| Formula | Space group | System | Functional | Remark | Result |
|---|---|---|---|---|---|
| monoclinic zirconium oxide | P21/c | Ga_Zr defect, spin-polarized, total moment 1 μB at charge state 0 and 0 μB at charge state -1 | r2SCAN | the same atoms are lower as another defect; such values missed their lab check | effective mode energy in charge state 0, one-dimensional 0/-1 configuration coordinate 24 meV; relaxation energy in charge state -1, from the equilibrium geometry of charge state 0 1.02 eV; HR factor, q = -1, starting at the q = 0 geometry 25; effective mode energy in charge state -1, one-dimensional 0/-1 configuration coordinate 35 meV; emission bandwidth at 0 K for electron capture by a center of charge 0 0.56 eV |
| HfSiO4 | I41/amd | Fe on Hf's site, net spin 6 μB at charge 0 and 5 μB at charge -1 | DD-r2SCAN | the spin is unsure; such values missed their lab check | effective mode energy in charge state 0, one-dimensional 0/-1 configuration coordinate 32 meV; relaxation energy in charge state -1, from the equilibrium geometry of charge state 0 1.55 eV; HR factor, q = -1, starting at the q = 0 geometry 42; effective mode energy in charge state -1, one-dimensional 0/-1 configuration coordinate 32 meV; emission bandwidth at 0 K for electron capture by a center of charge 0 0.60 eV |
| θ-aluminium oxide | C2/m | Mg_Al defect, Al site, CN = 6 (O), d_avg = 1.93 Å, M = 2 μB (q = +1), 1 μB (q = 0) | HSE06 | such values missed their lab check | effective mode energy in charge state +1, one-dimensional +1/0 configuration coordinate 50 meV; relaxation energy in charge state 0, from the equilibrium geometry of charge state +1 1.18 eV; HR factor, q = 0, starting at the q = +1 geometry 17; effective mode energy in charge state 0, one-dimensional +1/0 configuration coordinate 61 meV |
| ordered Hf0.5Zr0.5O2 | Pc | Y_Zr–H_i, overall spin moment 1 μB when the defect charge is +1, 0 μB when it is 0, metastable arrangement when it is 0 | HSE06 | the same atoms are lower as another defect; such values missed their lab check | effective mode energy in charge state +1, one-dimensional +1/0 configuration coordinate 28 meV; relaxation energy in charge state 0, from the equilibrium geometry of charge state +1 1.38 eV; HR factor, q = 0, starting at the q = +1 geometry 38; effective mode energy in charge state 0, one-dimensional +1/0 configuration coordinate 32 meV; emission bandwidth at 0 K for electron capture by a center of charge +1 0.59 eV |
| β-gallia | - | Ca_Ga defect, Ga site, CN = 6 (O), d_avg = 2.00 Å, M = 1 μB (q = 0), 0 μB (q = -1) | r2SCAN | such values missed their lab check | effective mode energy in charge state 0, one-dimensional 0/-1 configuration coordinate 28 meV; relaxation energy in charge state -1, from the equilibrium geometry of charge state 0 0.39 eV; HR factor, q = -1, starting at the q = 0 geometry 6.2; effective mode energy in charge state -1, one-dimensional 0/-1 configuration coordinate 36 meV; emission bandwidth at 0 K for electron capture by a center of charge 0 0.39 eV |
| zinc-blende gallium(III) arsenide | F-43m | Va_As–H_i, spin-polarized, total moment 1 μB at charge state +1 and 0 μB at charge state 0 | HSE06 | one charge is never the lowest (negative U); one vibration describes it poorly; such values missed their lab check | effective mode energy in charge state +1, one-dimensional +1/0 configuration coordinate 9 meV; HR factor, q = 0, starting at the q = +1 geometry 52; effective mode energy in charge state 0, one-dimensional +1/0 configuration coordinate 15 meV; emission bandwidth at 0 K for electron capture by a center of charge +1 0.11 eV |
| indium gallium zinc oxide | P2/m | Al_Zn–Va_In, cation-ordered structure, In site coordinated by 6 O, average distance 2.19 Å, total magnetic moment 2 μB for q = 0 and 1 μB for q = -1 | HSE06 | one charge is never the lowest (negative U); the same atoms are lower as another defect; the spin is unsure; such values missed their lab check | effective mode energy in charge state 0, one-dimensional 0/-1 configuration coordinate 25 meV; relaxation energy in charge state -1, from the equilibrium geometry of charge state 0 1.33 eV; HR factor, q = -1, starting at the q = 0 geometry 39; effective mode energy in charge state -1, one-dimensional 0/-1 configuration coordinate 30 meV |
| monoclinic hafnium dioxide | P21/c | Ca_Hf–H_i, overall spin moment 0 μB when the defect charge is +1, 1 μB when it is 0, metastable arrangement when it is 0 | HSE06 | one charge is never the lowest (negative U); one vibration describes it poorly; such values missed their lab check | effective mode energy in charge state +1, one-dimensional +1/0 configuration coordinate 89 meV; HR factor, q = 0, starting at the q = +1 geometry 120; effective mode energy in charge state 0, one-dimensional +1/0 configuration coordinate 35 meV |